At the HSEsol level, AlV2Ti3 (space group Cmmm, No. 65) shows a computed band gap of 0.0 eV.

According to rVV10, a neutral Se vacancy (next to 6 Sr) in Bi2Sr3Se6 (space group R-3m, No. 166) (33-atom cell, chemical potentials of the pure elements) has a defect formation energy of 4.6 eV.

At the GGA-PBEsol level, CdAl4P4Se (space group R3m) shows a computed widest gap near the Fermi level of 1.380 eV and a computed gap between filled and empty levels of 1.380 eV.

At the HSE06+D3(BJ) level, NbWV2S5Te3 (space group Pm) shows a computed band gap of 0.0 eV.